When LuIn2Si in P4/mmm is calculated with PET-MAD-S 1.6 (machine-learned potential) (remark: without LO-TO splitting), the ω_max(Γ) is 176 cm-1.
We ran PET-OMat-S+D3(BJ) (machine-learned potential) on monoclinic ordered ZrI1.5Br1.5 in Pm (remark: without LO-TO splitting) and found that its ω_max(Γ) is 239 cm-1.
When MgSnN2 in R3m is calculated with DFT-LDA (remark: without LO-TO splitting), the ω_max(Γ) is 681 cm-1.
When cubic perovskite TiPbO3 is calculated with DFT (PBEsol) (remark: without LO-TO splitting), the ω_max(Γ) is 485 cm-1. Experimentally, TiPbO3 (tetragonal, P4mm) has a highest zone-centre phonon of 794 cm⁻¹ (single crystal, A1(LO3) mode, Raman).